Simulation summary

Formula, Space group, Method, Result
CdHg₂, I4/mmm, r2SCAN, hyperbolic bandwidth 0.00 eV; CIELAB chroma 9; lightness in CIE L*a*b* colour space 89; red–green coordinate a* 1; b* component in CIE L*a*b* color space 9; lowest plasma energy Ep over electric-field directions 7.36 eV
BaSrCd4, Imm2, r2SCAN, hyperbolic bandwidth 0.00 eV; CIELAB chroma 7; lightness in CIE L*a*b* colour space 83; red–green coordinate a* -2; b* component in CIE L*a*b* color space 7; lowest plasma energy Ep over electric-field directions 2.90 eV
Ag₂BaBi₂, P2₁/m, r2SCAN+rVV10, hyperbolic bandwidth 0.38 eV; CIELAB chroma 4; lightness in CIE L*a*b* colour space 72; red–green coordinate a* 0.00; b* component in CIE L*a*b* color space -4; lowest plasma energy Ep over electric-field directions 1.57 eV
Al₅Cu₃, F-43m, r2SCAN, hyperbolic bandwidth 0.00 eV; lowest plasma energy Ep over electric-field directions 6.95 eV; −ε1/ε2 at 555 nm 0.00; reflectance difference between polarizations at 555 nm 0 points; ratio of the second-largest to the largest principal plasma energy 1
AgTe₂, P-3m1, r2SCAN+rVV10, hyperbolic bandwidth 0.00 eV; CIELAB chroma 2; lightness in CIE L*a*b* colour space 92; red–green coordinate a* -2; b* component in CIE L*a*b* color space 1; lowest plasma energy Ep over electric-field directions 4.59 eV
Ca₂GeIr₂, Immm, r2SCAN+rVV10, hyperbolic bandwidth 0.00 eV; CIELAB chroma 7; lightness in CIE L*a*b* colour space 72; red–green coordinate a* 2; b* component in CIE L*a*b* color space 6; lowest plasma energy Ep over electric-field directions 2.64 eV
IrScSn₄, P4/nbm, r2SCAN, hyperbolic bandwidth 0.00 eV; CIELAB chroma 1; lightness in CIE L*a*b* colour space 76; red–green coordinate a* 0.00; b* component in CIE L*a*b* color space -1; lowest plasma energy Ep over electric-field directions 2.44 eV
S₂SeZr₂, Cc, r2SCAN, hyperbolic bandwidth 0.44 eV; CIELAB chroma 15; lightness in CIE L*a*b* colour space 60; red–green coordinate a* 8; b* component in CIE L*a*b* color space 13; lowest plasma energy Ep over electric-field directions 2.39 eV